Simulation summary

Within HSE06, the neutral Cd vacancy (site 1 of 3) in PbCd3Se2Te2 (Pm, monoclinic) (supercell size: 32 atoms, reference: pure elements) is found to have a formation energy of 2.2 eV.
Within r2SCAN, the neutral Se vacancy in TiMoSeTe3 (P-1, triclinic) (supercell size: 24 atoms, reference: pure elements) (remark: doubtful: it includes the strain energy of another functional's geometry) is found to have a formation energy of 2.2 eV.
Within HSE06, a neutral Sb interstitial in Sc4C2SbP (P-6m2, hexagonal) (supercell size: 32 atoms, reference: pure elements) (remark: doubtful: it includes the strain energy of another functional's geometry) is found to have a formation energy of 1.6 eV.
A neutral Y interstitial in rubidium yttrium indium chloride RbYIn2Cl6 (R3, rhombohedral) (supercell size: 30 atoms, reference: pure elements) was studied in r2SCAN (remark: doubtful: it includes the strain energy of another functional's geometry), where its formation energy equals -0.3 eV.
Within GAM, a neutral N interstitial defect in PdZn3 intermetallic (C2/m, monoclinic) (32-atom supercell, Pd-rich conditions) (remark: doubtful: it includes the strain energy of another functional's geometry) is found to have a formation energy of 3.4 eV.
A neutral H interstitial defect in strontium lanthanum silver selenide SrLaAgSe3 (Cmcm, orthorhombic) (supercell size: 36 atoms, reference: pure elements) was studied in r2SCAN, where its formation energy equals 2.0 eV.
The neutral U vacancy in UNi4Zn intermetallic (F-43m, cubic) (supercell size: 24 atoms, reference: pure elements) was studied in r2SCAN, where its formation energy equals 2.3 eV.
Within PBEsol, a neutral As-on-Al antisite (site 1 of 3) in Ga3Al3P4As2 (P3m1) (48-atom cell, from the pure elements) is found to have a formation energy of 2.3 eV.
A neutral Li interstitial defect in potassium magnesium cobalt hydride K2MgCoH6 (P-3, trigonal) (supercell size: 30 atoms, reference: pure elements) was studied in rev-vdW-DF2 (remark: doubtful: it includes the strain energy of another functional's geometry), where its formation energy equals 0.8 eV.
The neutral Se vacancy (next to 3 Cu and 1 In) in Cu2InSe2S (Cc, monoclinic) (supercell size: 36 atoms, reference: pure elements) was studied in r2SCAN+D3(BJ), where its formation energy equals 2.3 eV.
Within PET-OMat-S (machine-learned potential), the neutral Mo vacancy (site 2 of 3) in tungsten molybdenum chromium carbide W4Mo3CrC8 (Amm2, orthorhombic) (supercell size: 32 atoms, reference: pure elements) is found to have a formation energy of 5.8 eV.
Within PET-OMat-S (machine-learned potential), neutral antisite Nb on the Ti sublattice in TiNb2Pt intermetallic (P42/mmc, tetragonal) (supercell size: 32 atoms, reference: pure elements) is found to have a formation energy of 0.2 eV.
A neutral O interstitial defect in K2Cd2STe2 (C2/m, monoclinic) (supercell size: 28 atoms, reference: pure elements) was studied in PBEsol, where its formation energy equals -0.8 eV.
Within r2SCAN+D3(BJ), a neutral O interstitial in W2Pt3Pd (Pmm2) (36-atom cell, from the pure elements) (remark: doubtful: it includes the strain energy of another functional's geometry) is found to have a formation energy of 0.8 eV.
Within PBEsol, the neutral Ti vacancy in TiSn2 intermetallic (Fddd, orthorhombic) (36-atom supercell, Ti-rich conditions) is found to have a formation energy of 1.8 eV.
The neutral S vacancy in potassium magnesium silver sulfide KMgAgS2 (P2/c, monoclinic) (supercell size: 40 atoms, reference: pure elements) was studied in LDA (remark: doubtful: it includes the strain energy of another functional's geometry), where its formation energy equals 3.0 eV.